Calculated properties

| formula | symmetry | functional | mean distance d_avg of the 6 nearest atoms from the Se site [Å] |
|---|---|---|---|
| YScTl₂Se₄ | P2/m, monoclinic | HSE06 | 3.059 |
| Te₄As₃PSe₂ | Cm, monoclinic | rVV10 | 2.904 |
| Pb5SnSe6 | C2/m | HSE06 | 3.073 |
| Sc4ZrSe | C2/c | r²SCAN | 2.633 |
| In4HgSe3 | P2/c | r²SCAN | 2.954 |
| ZrSeS₄ | P2/m, monoclinic | r²SCAN+D3(BJ) | 2.509 |